Simulation summary

Mg3BeAl8O16 (space group P63mc) by r2SCAN → highest phonon frequency 986 cm-1, mean phonon frequency 490 cm-1, Debye temperature of the mean phonon frequency 939 K, widest phonon gap 40 cm-1, zero point energy 91.1 meV/atom, isochoric specific heat at 298 K 0.808 J/(g K)
Co1 In1 O6 Te1 (space group #149) by r2SCAN+U → highest phonon frequency 758 cm-1, highest longitudinal phonon frequency at gamma 742 cm-1, mean phonon frequency 421 cm-1, Debye temperature of the mean phonon frequency 807 K, widest phonon gap 102 cm-1, zero point energy 78.2 meV/atom
Bi1 La1 S3 (space group #11) by r2SCAN+rVV10 → highest phonon frequency 348 cm-1, highest longitudinal phonon frequency at gamma 348 cm-1, mean phonon frequency 159 cm-1, Debye temperature of the mean phonon frequency 306 K, widest phonon gap 0 cm-1, zero point energy 29.7 meV/atom
O3 Pt1 Zn1 (space group #148) by r2SCAN → highest phonon frequency 669 cm-1, mean phonon frequency 367 cm-1, Debye temperature of the mean phonon frequency 704 K, widest phonon gap 107 cm-1, zero point energy 68.3 meV/atom, isochoric specific heat at 298 K 0.304 J/(g K)